Simulation summary

Calculations on primitive tetragonal YRh$_4$B$_4$ (structure optimized with r2SCAN) with r2SCAN + Boltzmann transport with a constant mean free path (remark: this method missed its lab check) yield an apparent carrier conc. n$_{Hall}$ at 295 K (from magnitude of avg. R$_H$) of 4.93 ×10²² cm⁻³ and a Hall-effect mobility at 295 K per nm of carrier mean free path of 0.933 cm2/V·s.

With r2SCAN+rVV10, we obtain for the reaction O-[C3H9Si]* + Hf(OiPr)4 → O-Hf(OiPr)3* + [C3H9Si]OiPr (Hf(OiPr)4 = tetraisopropoxohafnium) at a full inhibitor layer of (dimethylamino)trimethylsilane (bound by SiMe3(NMe2) + H* → SiC3H9* + C2H7N; 2.8 per nm²) on amorphous SiO$_2$ surface with an OH density of 4.1 nm⁻² (supercell area of 1.45 nm²) (remark: an unconfirmed saddle; one patch of a glass that a learned potential made; the slab has a lower form) a net Bader charge of the reacting Si atom at the TS of 2.99 e and a net Bader charge of the reacting Hf atom at the TS of 2.65 e.

With rev-vdW-DF2, we obtain for an adlayer of TiCp on Si-terminated C54-TiSi2(111) (A = 1.36 nm²) a work function at an adsorbate density of 0.7 nm⁻² of 4.33 eV, an average net Bader charge on each adsorbate at 0.7 nm^-2 of 0.81 e, a work function at an adsorbate density of 1.5 nm⁻² of 4.20 eV, an average net Bader charge on each adsorbate at 1.5 nm^-2 of 0.78 e, a work function at an adsorbate density of 2.2 nm⁻² of 4.13 eV and an average net Bader charge on each adsorbate at 2.2 nm^-2 of 0.75 e.

Calculations on the reaction Rh(CH3C(O)CC(CH3)O)(CO)2* → Rh(CO)2* + CH3C(O)CC(CH3)O* on Al/Rh-terminated RhAl(110) with harmonic transition-state theory on optB88-vdW//rev-vdW-DF2 (remark: the same calculation in rev-vdW-DF2 missed its lab check on barriers) yield a log10 k$_f$(200 °C) in s⁻¹ of 11.8, a log10 k$_f$(300 °C) in s⁻¹ of 11.9, a log10 k$_f$(400 °C) in s⁻¹ of 11.9 and a base-10 logarithm of the per-site reverse rate constant in s⁻¹ at 300 °C and unit coverages of 7.3.

With r²SCAN, we obtain for zirconium-doped R3m InGaZnO$_4$ with a dopant concentration of 1.4×10²¹ cm⁻³ (11.1% of the gallium sites) (Ga and Zn ordered into separate layers, periodic impurities in the neutral charge state, lattice vectors from r2SCAN before doping, SOC off) (remark: the same calculation in HSE06 missed its lab check) a Burstein–Moss shift of the undoped host at the same electron concentration in the rigid-band approximation of 1.350 eV, a rigid-band conductivity effective mass of the pure host at the same free-electron density of 0.467 m_e and a rigid-band unscreened plasma energy of the pristine host at equal electron density of 2.01 eV.

Calculations on tetrakis(tert-butoxo)hafnium adsorbed on a full inhibitor layer of butanethiol (bound by BuSH → C4H9S* + ½ H2; 5.7 per nm²) on Ru(0001) (clean surface) (supercell area of 1.57 nm²) with r2SCAN+rVV10 (remark: not checked against measurements) yield a non-dissociative adsorption energy (negative if bound) of -0.78 eV.

With r2SCAN+rVV10, we obtain for Cl/AlN(10-10) with 6.5 Cl atoms nm⁻² adsorbed on the originally clean surface (cell area 0.93 nm²) (remark: a rebuilt layer, which a real surface needn't reach; from a provisional projection) an average Cl–Al ICOHP of added Cl bonded to 1 Al of -7.14 eV and an ICOBI bond index of the Cl–Al bonds, averaged over added Cl with Al coordination number 1 of 0.83.

With PBEsol on r2SCAN geometries, we obtain for dissolved W in TaSi2 (space group P6222) (rich limits set by the pure elements or spontaneous vacancies, ignoring other compounds) (remark: not checked against measurements) a Q$_{int}$ (equilibrium, Ta-rich, from the most stable site) of 6.15 eV and a Q$_{int}$ (equilibrium, Si-rich, from the most stable site) of 7.90 eV.